{"formula": "V2RhC", "sg": "R3m", "case": "(11-20) slab, 5.7 Å film", "xc": "DFT-PBEsol", "electronic DOS in a window of about ±0.2 eV centered on the Fermi energy [states/eV per atom]": 1.030}
{"formula": "CaPt3P", "sg": "I4mm", "case": "(1 0 0) slab, 4.0 Å film", "xc": "DFT-HSE06", "electronic DOS in a window of about ±0.2 eV centered on the Fermi energy [states/eV per atom]": 0.296}